DFT results

elementary step *PF → *F + *P on Pt(111) by harmonic transition-state theory on r2SCAN+rVV10//rev-vdW-DF2 (remark: the same calculation in rev-vdW-DF2 missed its lab check on barriers) => base-10 logarithm of the forward reaction rate constant in s⁻¹ at 200 °C -3.4, base-10 logarithm of the forward reaction rate constant in s⁻¹ at 300 °C -0.5, base-10 logarithm of the forward reaction rate constant in s⁻¹ at 400 °C 1.5, log10(k$_{rev}$/s⁻¹) at 300 °C, per site at unit coverages 10.1
aqueous-phase F⁻ plus NH$_4$⁺ step cleaving the Ge-Ge bond of GeH(GeH$_3$)$_2$-GeH$_3$ (cluster representation of germanium), 3 further explicit waters, etchant at 1 mol/L, its parts already together, direct path with no adduct by PBE0-D3(BJ)/SMD//B3LYP-D4 (remark: this method missed its lab check; no saddle was found, so a constrained structure stands in for it; in ωB97M-V/SMD it lies below a neighboring minimum, so is no barrier from that side) => Gibbs energy at 25 °C of transition state 1 (Ge–F formation with Ge–Ge scission) with respect to the infinitely separated reactants 149.9 kJ mol⁻¹
F_S in free-standing monolayer penta-PdS$_2$ by hybrid DFT (HSE06) => equilibrium charge state at midgap 0.00 e, upper end of the range of stable charges 0.00 e, minimum stable charge state -1 e
surface reaction AlCl2* + CuI* → AlCl2I* + Cu* on an Al/Cu-terminated θ-CuAl2(101) slab by optB88-vdW//rev-vdW-DF2 (remark: the same calculation in rev-vdW-DF2 missed its lab check; the saddle is only one stage's, and another may be higher; DFT didn't follow the whole path) => activation barrier with respect to the separately adsorbed reactants 0.12 eV